hybrid DFT (HSE06) predicts that a (100) film of MgRh2Zn2 (about 14 Å thick (on the ordered crystal's own axes), with Cd for the outermost Zn) has a density of states within about 0.2 eV of the Fermi energy of 0.283 states/eV per atom.
hybrid DFT (HSE06) gives Cu3YLa2O6 (110) [C2/m] (film thickness 7.2 Å) an ionization potential of 5.0 eV.
DFT (r2SCAN) gives manganese incorporated on the iridium sublattice in L10 IrNb (1 of 16 replaced) a ΔE_sub of 1.2 eV.
DFT (PBEsol) predicts that Al2In2N3P (11-20) [P3m1] (film thickness 5.1 Å) has a surface energy of 0.8 J/m².